Simulation summary

* AgS4Ti2 (space group C2/m): r²SCAN m(Ti) 0.21 Bohr magnetons
* LiMn2O8P2 (space group P2_1): r2SCAN+U electron effective mass along c 1.2 m_0, electron effective mass along the b axis 27 m_0
* In2PtRh (space group P4/mmm): r²SCAN average QTAIM atomic volume of Rh 17.9 Å^3, average QTAIM atomic volume of Pt 20.6 Å^3, average QTAIM atomic volume of In 14.8 Å^3
* AgRbTe3V (space group P2_1/m): r2SCAN+rVV10 per-atom electron population of the occupied Rb(4p) states 6.0, Rb 4p-band center vs. E_F (occupied states) -11.73 eV, per-atom electron population of the occupied Ag(4d) states 9.8, Ag 4d-band center vs. E_F (occupied states) -4.80 eV, per-atom electron population of the occupied V(3d) states 3.8, V 3d-band center vs. E_F (occupied states) -1.68 eV
* K3Ag3Ta2S8 (space group C2/c): r2SCAN+rVV10 Ta–S nearest-neighbor distance 2.27 angstrom, Ag–S nearest-neighbor distance 2.52 angstrom, K–S nearest-neighbor distance 3.21 angstrom
* La3Ni4 (space group Immm): r²SCAN average QTAIM atomic volume of La 23.6 Å^3, average QTAIM atomic volume of Ni 19.4 Å^3
* Au8CaZn4 (space group I4/mmm): r²SCAN Drude plasma frequency 6.11 eV, root-mean-square Fermi velocity 9.77 ×10⁵ m/s, bulk resistivity × electron mean free path 13.5 ×10⁻¹⁶ Ω m², lowest plasma frequency ω_p 6.04 eV, maximum Drude plasma frequency 6.25 eV, product of bulk resistivity and mean free path (ρ_0λ) along the optimal axis 12.9 ×10⁻¹⁶ Ω m²
* Bi2Na3SbSr3 (space group P-62m): r2SCAN+rVV10 energy above hull (E_hull) 2 meV per atom, E_coh 2.86 eV per atom, density 4.94 g/cm³, formation energy with SOC -0.940 eV per atom
* Au2Ca3Sr (space group Pmc2_1): r²SCAN volume per atom 30 Å³ per atom
* niobium iron antimonide (NbFeSb) (space group F-43m): r²SCAN per-atom electron population of the occupied Sb(5p) states 3.5, centroid of the occupied Sb 5p PDOS (E_VBM = 0) -3.79 eV
* CrPuS3 (space group Pnma): r²SCAN spin polarization of the current 100 %
* AlKO12P4 (space group C2/m): r²SCAN n-type DOS effective mass 0.56 m_0, electron effective density of states (Nc) at 300 K 1e+19 cm⁻³, energy difference between the first and second conduction bands 1.41 eV, hole effective mass 11 m_0, m_h* (DOS) 7.5 m_0, VB effective density of states at 300 K 5.2e+20 cm⁻³
* Ba5Co5FO13 (space group Cc): r2SCAN+U E_form -2.1 eV per atom
* H2MgSc2 (space group I4/mmm): r²SCAN volume-normalized absorption cross section of a small nanosphere in water (400–700 nm) 27 μm²/μm³, volume-normalized absorption cross section of a small nanosphere in water (700–1350 nm) 5.4 μm²/μm³
* Ti2Mn3Si (space group P63/mmc): r²SCAN average QTAIM atomic volume of Ti 10.8 Å^3, average QTAIM atomic volume of Mn 14.2 Å^3, average QTAIM atomic volume of Si 16.9 Å^3
* Bi2Pd6Si (space group Immm): r²SCAN lightness (L*) 81, CIELAB red-green coordinate a* 1, CIELAB b* 5, chroma C* 5